CH3CH(CH2)NCHCNC(CH3)CH3 adsorbed on Co/Si-terminated CoSi2(110) by rev-vdW-DF2 → net Bader charge on the adsorbate -1.92 e, work function change on adsorption (one adsorbate per 1.62 nm²) -1.17 eV, highest harmonic wavenumber of the adsorbate 3045 cm-1
Ir(CH3NC(CH3)NCH2)(CO)2 adsorbed on Ir(111) precovered with 6.2 CN per nm², 1.61 nm² cell by rev-vdW-DF2 (remark: the layer rearranges into a higher form than its reference, and a lower one may exist; the search may have missed a lower arrangement of the layer) → net Bader charge on the adsorbate 0.61 e, work function change on adsorption -0.48 eV, highest harmonic wavenumber of the adsorbate 3070 cm-1
TaCl5 adsorbate on a hydroxylated In2O3(111) surface (bixbyite structure) with a bridging OH coverage of 3.4 per nm², coverage 0.56 per nm², intact by r2SCAN+rVV10 (remark: a bond of the surface opens) → net Bader charge on the adsorbate -0.40 e, vacuum level shift on adsorption 1.25 eV
BH3 adsorbed on the Mo(321) surface precovered with 7.2 × 10^14 Br atoms/cm², 1.11 nm² cell by rev-vdW-DF2 → net Bader charge on the adsorbate -0.78 e, work function change on adsorption 0.09 eV, highest harmonic wavenumber of the adsorbate 2022 cm-1
SiMe3(NHSiMe3) adsorbed on hydroxylated monoclinic HfO2(001), with 7.6 bridging OH per nm², coverage 0.95 per nm², intact by r2SCAN+rVV10 → net Bader charge on the adsorbate 0.04 e, vacuum level shift on adsorption -0.44 eV
SiHMe3 adsorbed on fluorinated wurtzite ZnO(10-10), with 11.9 F per nm², coverage 0.75 per nm², intact by r2SCAN+rVV10 (remark: the surface is metastable, as it has a lower form) → net Bader charge on the adsorbate 0.13 e, vacuum level shift on adsorption -0.61 eV
Cu(CH3N(CH3)CH2C(CH3)O)(dmap) adsorbed on Al/Cu-terminated η2-CuAl(001) (axes b < c < a), dmap: 1-dimethylamino-2-propoxide by rev-vdW-DF2 → net Bader charge on the adsorbate -1.88 e, work function change on adsorption (one adsorbate per 1.48 nm²) -1.08 eV, highest harmonic wavenumber of the adsorbate 3065 cm-1
atomic H adsorbed on Co/Si-terminated CoSi(100) precovered with 0.6 iPr-dad per nm², 1.56 nm² cell, iPr-dad: 1,4-diisopropyl-1,4-diazabutadiene by rev-vdW-DF2 → net Bader charge on the adsorbate -0.21 e, work function change on adsorption 0.08 eV, highest harmonic wavenumber of the adsorbate 1885 cm-1
SiI2CH3 on the Si-terminated (110) surface of Mo5Si3 by rev-vdW-DF2 (remark: some starts fell apart, so it may be short-lived) → net Bader charge on the adsorbate -0.24 e, work function change on adsorption (one adsorbate per 1.01 nm²) -0.12 eV, highest harmonic wavenumber of the adsorbate 3025 cm-1
adsorbed SiH2I2 on Si(110):H with every surface Si site bearing one H, coverage 0.80 per nm², intact by r2SCAN+rVV10 → net Bader charge on the adsorbate 0.02 e, vacuum level shift on adsorption -0.04 eV
Mo(C6H6)2 on θ-TaN(0001), clean Ta-terminated slab, coverage 1.12 per nm², intact by r2SCAN+rVV10 (remark: partly dissociated, with a bond stretched by over 18%; the surface is metastable, as it has a lower form) → net Bader charge on the adsorbate -2.98 e, work function change on adsorption -1.81 eV
AlH3(N(CH3)3) adsorbed on Al-terminated γ-TiAl(110) precovered with 7.3 Br per nm², 1.37 nm² cell by rev-vdW-DF2 (remark: the surface itself rearranges; the layer rearranges into a lower form than its reference; an adsorbed state may be short-lived; it may split as it lands; the layer has a lower arrangement that the search missed; may include a further rebuilding of the surface) → net Bader charge on the adsorbate -0.23 e, work function change on adsorption -0.96 eV, highest harmonic wavenumber of the adsorbate 3060 cm-1